## tetragonal (P42/nmc) HfO2 with Al on 3.12% of the cation sites and P on 3.12% of the cation sites, stress-free, one quasi-random Hf30AlPO64 cell
HSE results
remark: not checked against measurements; the tetragonal cell is distorted, and is tetragonal only on average
mean optical permittivity: 4.35